Simulation summary

When V_O with added Cl near the a-SiO2/a-InGaZnO4 interface (model 2) (5.7 Å into the a-SiO2 from interface 1) is calculated with HISS (remark: one site in one model; not checked against measurements), the E_reaction (passivation, Cl2 reservoir) at EF = E_midgap of amorphous InGaZnO4, negative for exothermic is -1.42 eV and the passivation reaction energy with HCl as source and 1/2 H2 as by-product, EF at mid-gap of amorphous InGaZnO4 (negative if exothermic) is -0.40 eV.
When an O vacancy with added Cl near the interface of amorphous HfO2 on amorphous In3GaZn2O8 (0.5 Å into the amorphous In3GaZn2O8 from interface 1) is calculated with HSE06 (remark: one site in one model; a lower structure may be missing; not checked against measurements), the E_reaction (passivation, Cl2 reservoir) at EF = E_midgap of amorphous In3GaZn2O8, negative for exothermic is -1.14 eV and the passivation reaction energy with HCl as source and 1/2 H2 as by-product, EF at mid-gap of amorphous In3GaZn2O8 (negative if exothermic) is -0.16 eV.